[r2SCAN+rVV10] SO2 in Aea2, (110) surface: surface energy σ = 0.17 J/m^2